DFT results

Q: What does PBEsol give for barium disulfide (C2/c)?
A: The lowest optical phonon at the zone centre (negative if imaginary) is 67.99 cm⁻¹, the mean electronic relative permittivity is 5.516 and the long-wavelength refractive index (mean over directions) is 2.349.